Simulation summary

When bis(cyclopentadienyl)dimethylhafnium adsorbed on a full inhibitor layer of aniline (bound by aniline → C6H6N* + ½ H2; 2.7 per nm²) on clean W(110) (1.48 nm² cell) is calculated with transition-state theory on optB88-vdW//r²SCAN+rVV10 (remark: not checked against measurements; its electronic state is in doubt; with estimated vibrations), the Arrhenius E_a for molecular desorption at 250 °C is 0.85 eV, the decadic logarithm of the molecular desorption rate constant in s⁻¹ at 150 °C is 7.6, the decadic logarithm of the molecular desorption rate constant in s⁻¹ at 250 °C is 9.6 and the decadic logarithm of the molecular desorption rate constant in s⁻¹ at 350 °C is 10.9. When MoO2Cl2 adsorbed on a full inhibitor layer of isopropanol (bound by iPrOH → C3H7O* + ½ H2; 5.0 per nm²) on clean TiN (100) facet (1.78 nm² cell) is calculated with transition-state theory on rev-vdW-DF2//r²SCAN+rVV10 (remark: not checked against measurements; its electronic state is in doubt; the adsorbed precursor is ionized, so this holds only at about one per cell; with estimated vibrations), the Arrhenius E_a for molecular desorption at 400 °C is 0.64 eV, the decadic logarithm of the molecular desorption rate constant in s⁻¹ at 250 °C is 10.2, the decadic logarithm of the molecular desorption rate constant in s⁻¹ at 400 °C is 11.7 and the decadic logarithm of the molecular desorption rate constant in s⁻¹ at 550 °C is 12.5. We ran transition-state theory on ωB97M-V//r²SCAN+rVV10 on MoO2Cl2 adsorbed on a full inhibitor layer of butylphosphonic acid (bound by BuPO3H2 + OH* → PC4H10O3* + H2O; 1.4 per nm²), less one molecule per cell, on amorphous WO3 with 4.1 OH/nm² (model of the native oxide on W) (1.46 nm² cell) (remark: not checked against measurements; one patch of a glass that a learned potential made; with estimated vibrations) and found that its Arrhenius E_a for molecular desorption at 400 °C is 0.69 eV, its decadic logarithm of the molecular desorption rate constant in s⁻¹ at 250 °C is 11.2 and its decadic logarithm of the molecular desorption rate constant in s⁻¹ at 400 °C is 12.7. We ran transition-state theory on optB88-vdW//r²SCAN+rVV10 on tetrakis(dimethylamido)hafnium adsorbed on a full inhibitor layer of (dimethylamino)trimethylsilane (bound by SiMe3(NMe2) → SiC3H9* + C2H6N*; 0.8 per nm²) on clean a-HfO2 surface (1.19 nm² cell) (remark: not checked against measurements; one patch of a glass that a learned potential made; with estimated vibrations) and found that its Arrhenius E_a for molecular desorption at 250 °C is 1.83 eV, its decadic logarithm of the molecular desorption rate constant in s⁻¹ at 150 °C is 3.9, its decadic logarithm of the molecular desorption rate constant in s⁻¹ at 250 °C is 8.1 and its decadic logarithm of the molecular desorption rate constant in s⁻¹ at 350 °C is 10.9. We ran transition-state theory on HSE06-D3(BJ)//r²SCAN+rVV10 on MoCl5 adsorbed on amorphous Si2N2O with 1.7 NH2, 3.4 OH and 3.4 NH per nm² (1.18 nm² cell) (remark: not checked against measurements; includes a surface proton's move; one patch of a glass that a learned potential made; the slab has a lower form) and found that its Arrhenius E_a for molecular desorption at 250 °C is 1.59 eV, its decadic logarithm of the molecular desorption rate constant in s⁻¹ at 150 °C is -0.3, its decadic logarithm of the molecular desorption rate constant in s⁻¹ at 250 °C is 3.4, its decadic logarithm of the molecular desorption rate constant in s⁻¹ at 350 °C is 5.8 and its decadic logarithm of the molecular desorption rate constant in s⁻¹ at 450 °C is 7.6. When bis(ethylcyclopentadienyl)ruthenium adsorbed on hydroxylated hexagonal La2O3(0001) (10.0 OH/nm²) (1.20 nm² cell) is calculated with transition-state theory on ωB97M-V//r²SCAN+rVV10 (remark: not checked against measurements; the slab has a lower form; the surface has many forms, and lower ones may exist), the Arrhenius E_a for molecular desorption at 250 °C is 0.92 eV, the decadic logarithm of the molecular desorption rate constant in s⁻¹ at 150 °C is 6.7, the decadic logarithm of the molecular desorption rate constant in s⁻¹ at 250 °C is 8.8, the decadic logarithm of the molecular desorption rate constant in s⁻¹ at 350 °C is 10.2 and the decadic logarithm of the molecular desorption rate constant in s⁻¹ at 450 °C is 11.2. When bis(hexafluoroacetylacetonato)copper adsorbed on methylated amorphous SiO2 with 2.8 Si-CH3/nm² and 1.4 OH/nm² (model of SiOCH) (2.90 nm² cell) is calculated with transition-state theory on optB88-vdW//r²SCAN+rVV10 (remark: not checked against measurements; one patch of a glass that a learned potential made; the slab may have a lower form), the Arrhenius E_a for molecular desorption at 250 °C is 1.40 eV, the decadic logarithm of the molecular desorption rate constant in s⁻¹ at 150 °C is 2.2, the decadic logarithm of the molecular desorption rate constant in s⁻¹ at 250 °C is 5.4, the decadic logarithm of the molecular desorption rate constant in s⁻¹ at 350 °C is 7.5 and the decadic logarithm of the molecular desorption rate constant in s⁻¹ at 450 °C is 9.1. When MoCl5 adsorbed on a full inhibitor layer of butanal (bound by butanal → C4H7O* + ½ H2; 6.1 per nm²) on clean Co(0001) (1.47 nm² cell) is calculated with transition-state theory on r²SCAN+rVV10 (remark: not checked against measurements; the adsorbed precursor is ionized, so this holds only at about one per cell; with estimated vibrations), the Arrhenius E_a for molecular desorption at 400 °C is 1.07 eV, the log10 of the desorption prefactor of the molecularly adsorbed species in s⁻¹ at 400 °C is 16.8, the decadic logarithm of the molecular desorption rate constant in s⁻¹ at 250 °C is 6.5, the decadic logarithm of the molecular desorption rate constant in s⁻¹ at 400 °C is 8.8 and the decadic logarithm of the molecular desorption rate constant in s⁻¹ at 550 °C is 10.3. We ran transition-state theory on rev-vdW-DF2//r²SCAN+rVV10 on HfCl4 adsorbed on a full inhibitor layer of octylphosphonic acid (bound by OctPO3H2 → PC8H18O3* + ½ H2; 5.7 per nm²), less one molecule per cell, on clean Ru(0001) (1.57 nm² cell) (remark: not checked against measurements; the adsorbed precursor has a lower state, perhaps behind a barrier; the reference layer relaxed to a lower form; with estimated vibrations) and found that its Arrhenius E_a for molecular desorption at 250 °C is 0.49 eV, its decadic logarithm of the molecular desorption rate constant in s⁻¹ at 150 °C is 10.6, its decadic logarithm of the molecular desorption rate constant in s⁻¹ at 250 °C is 11.8 and its decadic logarithm of the molecular desorption rate constant in s⁻¹ at 350 °C is 12.5. When HfCl4 adsorbed on a full inhibitor layer of acetylacetone (enol) (bound by Hacac + OH* → C5H7O2* + H2O; 2.8 per nm²), less one molecule per cell, on Cu2O(100) with 5.6 bridging OH per nm² (a model of copper's native oxide) (1.43 nm² cell) is calculated with transition-state theory on HSE06-D3(BJ)//r²SCAN+rVV10 (remark: not checked against measurements; with estimated vibrations), the Arrhenius E_a for molecular desorption at 250 °C is 2.19 eV, the decadic logarithm of the molecular desorption rate constant in s⁻¹ at 150 °C is -8.9, the decadic logarithm of the molecular desorption rate constant in s⁻¹ at 250 °C is -3.9 and the decadic logarithm of the molecular desorption rate constant in s⁻¹ at 350 °C is -0.6. We ran transition-state theory on r²SCAN+rVV10 on dicarbonyl(methylcyclopentadienyl)(nitrosyl)molybdenum adsorbed on non-crystalline Ta2O5 with 4.7 surface OH groups per square nanometer (1.27 nm² cell) (remark: not checked against measurements; one patch of a glass that a learned potential made; the slab has a lower form) and found that its Arrhenius E_a for molecular desorption at 250 °C is 1.20 eV, its log10 of the desorption prefactor of the molecularly adsorbed species in s⁻¹ at 250 °C is 19.0, its decadic logarithm of the molecular desorption rate constant in s⁻¹ at 150 °C is 4.7, its decadic logarithm of the molecular desorption rate constant in s⁻¹ at 250 °C is 7.4, its decadic logarithm of the molecular desorption rate constant in s⁻¹ at 350 °C is 9.3 and its decadic logarithm of the molecular desorption rate constant in s⁻¹ at 450 °C is 10.6. When bis(ethylcyclopentadienyl)ruthenium adsorbed on clean Ir(111) (1.02 nm² cell) is calculated with transition-state theory on r²SCAN+rVV10 (remark: crowded by its periodic images; the adsorbed molecule has a nearly broken bond), the Arrhenius E_a for molecular desorption at 250 °C is 2.99 eV, the log10 of the desorption prefactor of the molecularly adsorbed species in s⁻¹ at 250 °C is 19.4, the decadic logarithm of the molecular desorption rate constant in s⁻¹ at 150 °C is -16.2, the decadic logarithm of the molecular desorption rate constant in s⁻¹ at 250 °C is -9.4, the decadic logarithm of the molecular desorption rate constant in s⁻¹ at 350 °C is -4.8 and the decadic logarithm of the molecular desorption rate constant in s⁻¹ at 450 °C is -1.5. When MoCl5 adsorbed on a full inhibitor layer of butylphosphonic acid (bound by BuPO3H2 → PC4H10O3* + ½ H2; 5.2 per nm²), less one molecule per cell, on bare cubic TaN(100), distorted (1.54 nm² cell) is calculated with transition-state theory on rev-vdW-DF2//r²SCAN+rVV10 (remark: not checked against measurements; each molecule is taken to wait as the bound ion; its electronic state is in doubt; the adsorbed precursor is ionized, so this holds only at about one per cell; the ideal slab's distortion is peculiar to this cell; the reference layer relaxed to a lower form; with estimated vibrations), the Arrhenius E_a for molecular desorption at 400 °C is 1.77 eV, the decadic logarithm of the molecular desorption rate constant in s⁻¹ at 250 °C is -0.2, the decadic logarithm of the molecular desorption rate constant in s⁻¹ at 400 °C is 3.6 and the decadic logarithm of the molecular desorption rate constant in s⁻¹ at 550 °C is 6.0. We ran transition-state theory on HSE06-D3(BJ)//r²SCAN+rVV10 on tricarbonyl(trimethylenemethane)ruthenium adsorbed on a full inhibitor layer of aniline (bound by aniline + OH* → C6H6N* + H2O; 3.6 per nm²), less one molecule per cell, on wurtzite CoO(0001) with 5.7 bridging OH per nm² (a model of cobalt's native oxide) (1.40 nm² cell) (remark: not checked against measurements; with estimated vibrations) and found that its Arrhenius E_a for molecular desorption at 250 °C is 0.63 eV, its decadic logarithm of the molecular desorption rate constant in s⁻¹ at 150 °C is 10.0, its decadic logarithm of the molecular desorption rate constant in s⁻¹ at 250 °C is 11.5 and its decadic logarithm of the molecular desorption rate constant in s⁻¹ at 350 °C is 12.4. When bis(ethylcyclopentadienyl)ruthenium adsorbed on a full inhibitor layer of aniline (bound by aniline + OH* → C6H6N* + H2O; 4.9 per nm²), less one molecule per cell, on hydroxylated wurtzite ZnO(0001) (5.6 bridging OH/nm²) (1.44 nm² cell) is calculated with transition-state theory on r²SCAN+rVV10 (remark: not checked against measurements; the polar slab has an unscreened field; with estimated vibrations), the Arrhenius E_a for molecular desorption at 250 °C is 0.62 eV, the log10 of the desorption prefactor of the molecularly adsorbed species in s⁻¹ at 250 °C is 18.2, the decadic logarithm of the molecular desorption rate constant in s⁻¹ at 150 °C is 10.9 and the decadic logarithm of the molecular desorption rate constant in s⁻¹ at 250 °C is 12.3. We ran transition-state theory on r²SCAN+rVV10 on bis(ethylcyclopentadienyl)ruthenium adsorbed on a full inhibitor layer of butanethiol (bound by BuSH + NH2* → C4H9S* + NH3; 3.4 per nm²) on Si(100)(2×1) saturated with one NH2/H pair per dimer (all NH2 on one side of the row) (1.18 nm² cell) (remark: not checked against measurements; with estimated vibrations) and found that its Arrhenius E_a for molecular desorption at 250 °C is 0.57 eV, its log10 of the desorption prefactor of the molecularly adsorbed species in s⁻¹ at 250 °C is 18.2, its decadic logarithm of the molecular desorption rate constant in s⁻¹ at 150 °C is 11.4 and its decadic logarithm of the molecular desorption rate constant in s⁻¹ at 250 °C is 12.7.